HSE06 hybrid DFT gives Bi on the S site (BiS) in chalcopyrite copper gallium sulfide in I-42d (site fraction 1/16) a calculated E_gap (HOMO-LUMO) of 0.702 eV, a net magnetic moment of the simulation cell (spin only) of 1 Bohr magnetons and a largest local spin magnetic moment μ_spin of 0.242 Bohr magnetons.